Simulation summary

mBJ run on Si2CN4 in Pc, Te substituting for N (3-fold site), 1 in 16 finished: net spin moment of the cell = 1 μB, largest spin moment on one atom = 0.278 μB
GGA-PBEsol run on CsAgTeS3 in P21/c, Mg substituting for Ag, 1 in 4 (remark: doubtful) finished: net spin moment of the cell = 1 μB
SCAN run on barium hafnium oxide Ba3Hf2O7 in I4/mmm, Sc incorporated on the Hf sublattice (ScHf), 1-in-4 replacement (remark: doubtful) finished: net spin moment of the cell = 1 μB
DFT-LDA run on InSbSe, Pb substituting for Sb (site 2 of 2) in a sheet, 1 in 12 finished: net spin moment of the cell = 1 μB, largest spin moment on one atom = 0.200 μB
r²SCAN+D3(BJ) run on GaSF in Pnnm, P incorporated on the S sublattice (PS), 1-in-8 replacement finished: net spin moment of the cell = 1 μB, largest spin moment on one atom = 0.501 μB
GGA-PBEsol run on intermetallic Mn2ZnGa in P4/mmm, neutral Ga on the Mn site (GaMn), 32 atoms/cell (remark: doubtful) finished: net spin moment of the cell = 37.77 μB
r²SCAN run on Na2SO3 in P-3, neutral missing Na atom (VNa) (site 3 of 3), 36 atoms/cell finished: net spin moment of the cell = 1 μB, largest spin moment on one atom = 0.139 μB
r²SCAN run on KHBr2 in P6_3/mmc, neutral missing H atom (VH), 32 atoms/cell finished: net spin moment of the cell = 1 μB, largest spin moment on one atom = 0.421 μB